Computed values

Crystal	Space group	Case	Theory	Remark	Overall reaction energy per removed atom [eV]
NiCl2(10-14) with one added NiCl2 unit	-	reaction Ni* + 2 Cl* + en(g) → NiCl2(en)(g) (en = ethylenediamine) at the added Ni atom (originally bonded to 4 Cl), 1.44 nm^2 surface supercell	ωB97M-V//r2SCAN+rVV10	not checked against measurements	-0.86
β-PbF2(111) surface	-	reaction Pb* + 2 F* + HI(g) → Pb vacancy + PbFI(g) + HF(g) at a top Pb atom (originally bonded to 7 F), 1.35 nm^2 surface supercell	r2SCAN+rVV10	this method missed its lab check on which materials etch; may include a rearrangement of the surface; the vacancy's form may be peculiar to r2SCAN+rVV10	2.19
LaCl3 bulk phase	P63/m	etch reaction LaCl3(s) + 3 Hacnac(g) → La(acnac)3(g) + 3 HCl(g) (acnac = 4-iminopent-2-en-2-olate)	rev-vdW-DF2//r2SCAN+rVV10	only r2SCAN+rVV10 has a lab check's verdict	3.52
bulk GaF3	R-3c	etch reaction GaF3(s) + 3 H2(g) → GaH3(g) + 3 HF(g)	r2SCAN+rVV10	-	4.88